Calculated properties

When hexagonal GaHf6Si (space group P-6m2) is calculated with TM, the electronic DOS in a window of about ±0.2 eV centered on the Fermi energy is 0.533 states/eV per atom.

We ran PBEsol on monoclinic C4H10Cl2N6O4Zn (space group P2_1/c) (under an applied pressure of 8 GPa) (remark: without LO-TO splitting) and found that its highest phonon wavenumber at q = 0 (without LO–TO splitting) is 3413 1/cm.

We ran LDA on tetragonal MgGe2 (space group P4_2/mnm) and found that its atomic volume is 24 A^3/atom.

When cubic Ir6Y2B (space group Fm-3m) (+2% equibiaxial strain in (001)) is calculated with mTASK, the theoretical bandgap energy is 0.0 eV.

When tetragonal Ag2Y3La (space group P4/mmm) is calculated with r2SCAN+SOC, the electronic DOS in a window of about ±0.2 eV centered on the Fermi energy is 1.040 states/eV per atom.

We ran r2SCAN on trigonal GaInNSb (space group P3m1) (remark: doubtful: the k-mesh, or the interpolation on it, may be too coarse) and found that its electronic DOS in a window of about ±0.2 eV centered on the Fermi energy is 0.275 states/eV per atom.

We ran PBEsol on trigonal Fe4MoTa (space group P-3m1) (remark: doubtful) and found that its net spin moment is 0.3 μB per atom.

We ran HSE06+D3 on triclinic C12H10Cl2ZnN2O4 (space group P-1) (uniaxially strained by -1.5% along [100]) and found that its theoretical bandgap energy is 3.5 eV.

We ran r2SCAN on orthorhombic Mn2Ba3O7 (space group Imm2) and found that its net spin moment is 0.5 μB per atom.

We ran PBEsol on orthorhombic In3BN4 (space group Imm2) and found that its atomic volume is 13 A^3/atom.

When ZnIn4P4S (space group R3m) is calculated with r2SCAN, the harmonic mean of the directional hole effective masses is 0.228 m0.

We ran SevenNet-l3i5 (machine-learned potential) on tetragonal Ir2EuSb2 (space group I4/mmm) and found that its atomic volume is 23 A^3/atom.

We ran rev-vdW-DF2 on rhombohedral Ag2LiPCl6 (space group R3) (-1% equibiaxial strain in (0001)) and found that its atomic volume is 32 A^3/atom.

We ran PBEsol on trigonal BiIn2NiPd (space group P3m1) (+0.75% equibiaxial strain in (10-10)) (remark: doubtful) and found that its energy relative to the unstrained structure is 0.357 meV per atom.

We ran r2SCAN+rVV10 on orthorhombic Lu2SeO5 (space group Aem2) and found that its formation energy per atom is -2.8 eV per atom.

When monoclinic HfGeO4 (space group C2/m) is calculated with r2SCAN (remark: doubtful: two programs disagree under PBEsol), the formation energy per atom is -2.8 eV per atom.

When monoclinic SnGeSe2 (space group Pm) (uniaxially strained by +0.75% along [010]) is calculated with HSE06@PBE, the theoretical minimum direct energy gap is 1.370 eV.

When rock-salt BaO (space group Fm-3m) is calculated with r2SCAN, the electron effective mass is 0.50 m0. As measured, BaO (phase not stated) has an electron mass of 0.59 m_e (600 K, Hall mobility).

When W2Mo3Ni (space group Pmmm) is calculated with r2SCAN, the atomic volume is 15 A^3/atom.

When orthorhombic Hg2Cd2SeTe3 (space group Ima2) is calculated with HSE06, the theoretical bandgap energy is 0.3 eV.

When Sc9Al3N2 (space group P-3m1) (+3% biaxial strain in the (0001) plane) is calculated with r2SCAN, the atomic volume is 20 A^3/atom.

We ran PBEsol on monoclinic Ga3Al5Co6 (space group Pm) (Pm ordering, 50% unlike pairs) and found that its atomic volume is 13 A^3/atom.

We ran HSE06 on monoclinic Sc4PTeSeS (space group P2/m) (remark: doubtful: it includes the strain energy of another functional's geometry) and found that its formation energy per atom is -1.7 eV per atom.

When Sr2CdPBi (space group P4/mmm) is calculated with TM, the electronic DOS in a window of about ±0.2 eV centered on the Fermi energy is 0.217 states/eV per atom.